Simulation summary

| Crystal | Space group | Case | Theory | Result |
|---|---|---|---|---|
| columbite-type magnesium metavanadate | - | - | r²SCAN | lattice thermal conductivity along the a axis at 300 K from the Boltzmann transport equation with r2SCAN 4.35 W m⁻¹ K⁻¹; r2SCAN lattice thermal conductivity κ_L in the b direction at 300 K from the phonon Boltzmann equation 3.71 W m⁻¹ K⁻¹; κ_L along c at 300 K (r2SCAN-BTE) 7.07 W m⁻¹ K⁻¹; Λ_50 at 300 K (phonon BTE, r2SCAN) 18.5 nm; isotopically pure average lattice thermal conductivity at 300 K (r2SCAN, BTE) 5.09 W m⁻¹ K⁻¹; four-phonon scattering fraction for heat-carrying modes at 300 K from the Boltzmann transport equation with r2SCAN 5.0 % |
| AuDyIrLu | F-43m | - | r²SCAN | phonon-limited resistivity at 300 K along the most conductive direction (r2SCAN) 12.27 uOhm cm; r2SCAN electrical resistivity anisotropy ratio (max/min) 1.00; Ziman resistivity ρ_e-ph at T = 77 K (r²SCAN) 2.76 uOhm cm; r2SCAN phonon-limited TCR at 300 K 0.340 % per K; Drude mean free time of electrons at 300 K from the r2SCAN functional 11.0 fs; r2SCAN plasma frequency 6.01 eV |
| Cu2Ta4O11 | C2/c | (10-1) surface | r2SCAN+U | surface energy σ 1.01 J/m^2 |
| BiCl6Lu | C2 | - | r²SCAN | rigidity modulus 4 GPa; tensile modulus 11 GPa |